- hP12-WB2 (P63/mmc), (10-12) surface: r²SCAN+rVV10 work function 4.8 eV
- GeSi31 (I-43m): DFT (r2SCAN) density 2.42 g/cm³, energy above competing phases 1 meV/atom, cohesive energy 4.64 eV/atom